DFT results

With r2SCAN+rVV10, we obtain for initially clean GaAs(110) after adsorption of 17.7 Cl atoms per nm² (surface unit cell of 1.35 nm²) (remark: a rebuilt layer, which a real surface needn't reach; from a provisional projection) an initial mean ICOHP of intact Ga–As backbonds, surface Ga later bonded to 1 added Cl of -4.89 eV and a final-state average ICOHP of the unbroken back bonds to As of surface Ga atoms having 1 added Cl neighbors of -4.99 eV.